Simulation summary

compound	symmetry	functional	magnetic moment per atom [μ_B/atom]
monoclinic Fe5CaO7	P2_1/m, #11	r2SCAN+U	0.00